Simulation summary

Q: What does r2SCAN+rVV10 give for wurtzite Al0.67Sc0.33N with P on 4.17% of the anion sites (stress-free, one quasi-random Al32Sc16P2N46 cell, single domain) (remark: not checked against measurements)?
A: The elastic modulus C11 is 301 GPa, the elastic modulus C12 is 148 GPa, the elastic modulus C13 is 121 GPa, the elastic modulus C33 is 232 GPa and the elastic modulus C44 is 95 GPa.

Q: What does r2SCAN+rVV10 give for polar orthorhombic ZrO2 (space group 29) with cation-site Lu at 6.25% and compensating O vacancies on 1.56% of the O sublattice (fully relaxed (zero stress), one Zr30Lu2O63 SQS realization, single ferroelectric domain, Voigt axes 1 ∥ long lattice vector and 3 ∥ P counted from fluorite) (remark: not checked against measurements)?
A: The elastic modulus C11 is 362 GPa, the elastic modulus C22 is 377 GPa, the elastic modulus C33 is 373 GPa, the elastic modulus C23 is 127 GPa, the elastic modulus C13 is 113 GPa and the elastic modulus C12 is 147 GPa.

Task: estimate the r2SCAN+rVV10 result for polar orthorhombic HfO2 (space group 29) with cation-site Sc at 6.25% and compensating O vacancies on 1.56% of the O sublattice ((001) film, +2% biaxial strain, Hf30Sc2O63 SQS cell, single domain, axis 1 = long axis, axis 3 ∥ P (fluorite reference)) (remark: not checked against measurements).
Answer: elastic modulus C11 276 GPa, elastic modulus C22 376 GPa, elastic modulus C33 367 GPa, elastic modulus C23 112 GPa, elastic modulus C13 78 GPa and elastic modulus C12 86 GPa

Q: What does HSE06 hybrid DFT give for wurtzite GaN co-doped with Ca (16.7% of cation sites) and Ta (8.33% of cation sites) (zero pressure, one Ga36Ca8Ta4N48 SQS, single-domain state) (remark: not checked against measurements)?
A: The elastic modulus C11 is 267 GPa, the elastic modulus C12 is 119 GPa, the elastic modulus C13 is 103 GPa, the elastic modulus C33 is 253 GPa and the elastic modulus C44 is 70 GPa.

Task: estimate the r2SCAN+rVV10 result for Al- and W-codoped o-Hf0.5Zr0.5O2 (Pca2₁), Al at 6.25% and W at 3.12% of the cation sublattice (fully relaxed (zero stress), one Zr15Hf14Al2WO64 SQS realization, single ferroelectric domain, Voigt axes 1 ∥ long lattice vector and 3 ∥ P counted from fluorite) (remark: not checked against measurements).
Answer: elastic modulus C11 316 GPa, elastic modulus C22 383 GPa, elastic modulus C33 382 GPa, elastic modulus C23 124 GPa, elastic modulus C13 87 GPa and elastic modulus C12 116 GPa

Q: What does r2SCAN meta-GGA give for polar orthorhombic (Pca21) HfO2 with Yb on 6.25% of the cation sites and compensating vacancies on 1.56% of the O sites (stress-free, one quasi-random Hf30Yb2O63 cell, single domain, axis 1 the long one and 3 along the polarization as counted from fluorite) (remark: not checked against measurements)?
A: The elastic modulus C11 is 371 GPa, the elastic modulus C22 is 399 GPa, the elastic modulus C33 is 399 GPa, the elastic modulus C23 is 130 GPa, the elastic modulus C13 is 111 GPa and the elastic modulus C12 is 145 GPa.

Q: What does DFT (PBEsol) give for wurtzite AlN containing 33.3 at.% lanthanum relative to total cations ((0001)-oriented film at +2% biaxial strain, single Al32La16N48 special quasirandom structure, monodomain) (remark: not checked against measurements)?
A: The elastic modulus C11 is 174 GPa, the elastic modulus C12 is 96 GPa, the elastic modulus C13 is 96 GPa, the elastic modulus C33 is 212 GPa and the elastic modulus C44 is 47 GPa.

Q: What does r2SCAN meta-GGA give for polar orthorhombic (Pca21) Hf0.5Zr0.5O2 with Sc on 6.25% of the cation sites and compensating vacancies on 1.56% of the O sites (stress-free, one quasi-random Hf15Zr15Sc2O63 cell, single domain, axis 1 the long one and 3 along the polarization as counted from fluorite) (remark: not checked against measurements)?
A: The elastic modulus C11 is 360 GPa, the elastic modulus C22 is 392 GPa, the elastic modulus C33 is 393 GPa, the elastic modulus C23 is 129 GPa, the elastic modulus C13 is 108 GPa and the elastic modulus C12 is 140 GPa.

Task: estimate the DFT-LDA result for wurtzite GaN containing 41.7 at.% scandium relative to total cations ((0001)-oriented film at -3% biaxial strain, single Ga28Sc20N48 special quasirandom structure, monodomain) (remark: not checked against measurements).
Answer: elastic modulus C11 296 GPa, elastic modulus C12 164 GPa, elastic modulus C13 144 GPa, elastic modulus C33 284 GPa and elastic modulus C44 55 GPa

Q: What does r2SCAN+rVV10 give for polar orthorhombic Hf0.5Zr0.5O2 (space group 29) with cation-site Ga at 6.25% and compensating O vacancies on 1.56% of the O sublattice ((111) film, -1% biaxial strain, Hf15Zr15Ga2O63 SQS cell, single domain, axis 1 = long axis, axis 3 ∥ P (fluorite reference)) (remark: not checked against measurements)?
A: The elastic modulus C11 is 362 GPa, the elastic modulus C22 is 402 GPa, the elastic modulus C33 is 404 GPa, the elastic modulus C23 is 136 GPa, the elastic modulus C13 is 115 GPa and the elastic modulus C12 is 145 GPa.

Task: estimate the HSE06 hybrid DFT result for wurtzite ZnO co-doped with Na (16.7% of cation sites) and Al (16.7% of cation sites) (zero pressure, one Zn32Na8Al8O48 SQS, single-domain state) (remark: not checked against measurements).
Answer: elastic modulus C11 173 GPa, elastic modulus C12 92 GPa, elastic modulus C13 80 GPa, elastic modulus C33 159 GPa and elastic modulus C44 41 GPa

Q: What does r2SCAN meta-GGA give for ZrO2:Ce (Pca2₁, Ce on 6.25% of cation sites) ((111) film, -1% biaxial strain, Zr30Ce2O64 SQS cell, single domain, axis 1 = long axis, axis 3 ∥ P (fluorite reference)) (remark: not checked against measurements)?
A: The elastic modulus C11 is 368 GPa, the elastic modulus C22 is 389 GPa, the elastic modulus C33 is 379 GPa, the elastic modulus C23 is 133 GPa, the elastic modulus C13 is 116 GPa and the elastic modulus C12 is 149 GPa.

Task: estimate the DFT (PBEsol) result for polar orthorhombic ZrO2 (space group 29) with cation-site Be at 3.12% and compensating O vacancies on 1.56% of the O sublattice ((111) film, 0% biaxial strain, Zr31BeO63 SQS cell, single domain, axis 1 = long axis, axis 3 ∥ P (fluorite reference)) (remark: not checked against measurements).
Answer: elastic modulus C11 335 GPa, elastic modulus C22 340 GPa, elastic modulus C33 318 GPa, elastic modulus C23 100 GPa, elastic modulus C13 115 GPa and elastic modulus C12 142 GPa

Q: What does r2SCAN+rVV10 give for Y-doped polar orthorhombic (Pca2_1) HfO2 with Y on 6.25% of cation sites, compensating vacancies on 1.56% and uncompensated vacancies on 1.56% of the O sites (fully relaxed (zero stress), one Hf30Y2O62 SQS realization, single ferroelectric domain, Voigt axes 1 ∥ long lattice vector and 3 ∥ P counted from fluorite) (remark: not checked against measurements)?
A: The elastic modulus C11 is 382 GPa, the elastic modulus C22 is 389 GPa, the elastic modulus C33 is 382 GPa, the elastic modulus C23 is 129 GPa, the elastic modulus C13 is 118 GPa and the elastic modulus C12 is 153 GPa.

Q: What does DFT (PBEsol) give for w-Al0.75Sc0.25N with 6.25% Si and 2.08% compensating vacancies on the cation sublattice ((0001)-oriented film at +1% biaxial strain, single Al32Sc12Si3N48 special quasirandom structure, monodomain) (remark: not checked against measurements)?
A: The elastic modulus C11 is 294 GPa, the elastic modulus C12 is 132 GPa, the elastic modulus C13 is 115 GPa, the elastic modulus C33 is 192 GPa and the elastic modulus C44 is 100 GPa.

Q: What does r2SCAN meta-GGA give for wurtzite AlN with Ca on 8.33% of the cation sites and Si on 8.33% of the cation sites ((0001) film at +1% biaxial strain, one quasi-random Al40Ca4Si4N48 cell, single domain) (remark: not checked against measurements)?
A: The elastic modulus C11 is 338 GPa, the elastic modulus C12 is 117 GPa, the elastic modulus C13 is 107 GPa, the elastic modulus C33 is 308 GPa and the elastic modulus C44 is 109 GPa.

Q: What does DFT-LDA give for polar orthorhombic HfO2 (space group 29) with cation-site Y at 6.25% and compensating O vacancies on 1.56% of the O sublattice ((001) film, +3% biaxial strain, Hf30Y2O63 SQS cell, single domain, axis 1 = long axis, axis 3 ∥ P (fluorite reference)) (remark: not checked against measurements)?
A: The elastic modulus C11 is 233 GPa, the elastic modulus C22 is 353 GPa, the elastic modulus C33 is 334 GPa, the elastic modulus C23 is 105 GPa, the elastic modulus C13 is 73 GPa and the elastic modulus C12 is 63 GPa.

Q: What does HSE06 hybrid DFT give for wurtzite ZnO co-doped with Na (16.7% of cation sites) and Ga (16.7% of cation sites) (zero pressure, one Zn32Na8Ga8O48 SQS, single-domain state) (remark: not checked against measurements)?
A: The elastic modulus C11 is 169 GPa, the elastic modulus C12 is 91 GPa, the elastic modulus C13 is 79 GPa, the elastic modulus C33 is 162 GPa and the elastic modulus C44 is 39 GPa.

Q: What does DFT (PBEsol) give for Pca2₁ Hf0.5Zr0.5O2 ((001) film, +1% biaxial strain, Hf16Zr16O64 SQS cell, single domain, axis 1 = long axis, axis 3 ∥ P (fluorite reference)) (remark: not checked against measurements)?
A: The elastic modulus C11 is 333 GPa, the elastic modulus C22 is 378 GPa, the elastic modulus C33 is 360 GPa, the elastic modulus C23 is 119 GPa, the elastic modulus C13 is 99 GPa and the elastic modulus C12 is 121 GPa.

Q: What does DFT-LDA give for wurtzite Al0.75Sc0.25N with La on 4.17% of the cation sites (stress-free, one quasi-random Al34Sc12La2N48 cell, single domain) (remark: not checked against measurements)?
A: The elastic modulus C11 is 298 GPa, the elastic modulus C12 is 149 GPa, the elastic modulus C13 is 130 GPa, the elastic modulus C33 is 236 GPa and the elastic modulus C44 is 90 GPa.

Task: estimate the HSE06 hybrid DFT result for wurtzite AlN containing 50 at.% lutetium relative to total cations (zero pressure, one Al24Lu24N48 SQS, single-domain state) (remark: not checked against measurements).
Answer: elastic modulus C11 223 GPa, elastic modulus C12 126 GPa, elastic modulus C13 122 GPa, elastic modulus C33 167 GPa and elastic modulus C44 90 GPa

Task: estimate the DFT-LDA result for polar orthorhombic Hf0.5Zr0.5O2 (space group 29) with cation-site Gd at 12.5% and compensating O vacancies on 3.12% of the O sublattice ((111) film, 0% biaxial strain, Hf14Zr14Gd4O62 SQS cell, single domain, axis 1 = long axis, axis 3 ∥ P (fluorite reference)) (remark: not checked against measurements).
Answer: elastic modulus C11 350 GPa, elastic modulus C22 387 GPa, elastic modulus C33 388 GPa, elastic modulus C23 141 GPa, elastic modulus C13 131 GPa and elastic modulus C12 156 GPa

Q: What does r2SCAN+rVV10 give for polar orthorhombic HfO2 (space group 29) with cation-site Sb at 18.8% and compensating O vacancies on 4.69% of the O sublattice (fully relaxed (zero stress), one Hf26Sb6O61 SQS realization, single ferroelectric domain, Voigt axes 1 ∥ long lattice vector and 3 ∥ P counted from fluorite) (remark: not checked against measurements)?
A: The elastic modulus C11 is 280 GPa, the elastic modulus C22 is 301 GPa, the elastic modulus C33 is 313 GPa, the elastic modulus C23 is 105 GPa, the elastic modulus C13 is 77 GPa and the elastic modulus C12 is 103 GPa.

Q: What does r2SCAN+rVV10 give for w-Al0.75Sc0.25N with 12.5% Ge and 4.17% compensating vacancies on the cation sublattice (zero pressure, one Al28Sc12Ge6N48 SQS, single-domain state) (remark: not checked against measurements)?
A: The elastic modulus C11 is 305 GPa, the elastic modulus C12 is 135 GPa, the elastic modulus C13 is 108 GPa, the elastic modulus C33 is 242 GPa and the elastic modulus C44 is 94 GPa.